compound	symmetry	method	enthalpy of formation [eV atom⁻¹]
ordered Mg₀.₇₅Zn₀.₂₅Se	#215	HSEsol	-1.3
ordered LiBr₀.₇₅Cl₀.₂₅	#166	r²SCANh	-1.8